Simulation summary

We ran r2SCAN on Hf(CN2)2 [Pbcn] and found that its ρ is 3.80 g/cc, its formation energy with respect to competing phases is 25 meV per atom and its cohesive energy of the solid is 6.45 eV/atom.

We ran DD-RSH-CAM with spin-orbit coupling on Rb4Sr2ZrNbO7N [#7] and found that its computed energy band gap is 5.95 eV.

When the O_{i} defect in La2Ni2O5 [#15] is calculated with r²SCAN+U, the binding energy for single-O insertion is 1.69 eV, the relaxation volume of one O interstitial is 4.1 Å3, the change in total cell magnetisation on addition of one oxygen atom is 0.00 μB and the magnitude of the relaxation volume of a single O interstitial is 4.1 Å3.

When Li4Cd2As2S [#164] is calculated with r²SCAN+rVV10, the mean atomic volume is 19.0 Å³ per atom.